Sr2TiAlO6 (#225) by LDA → density of states within about 0.2 eV of the Fermi level 0.426 states/eV per atom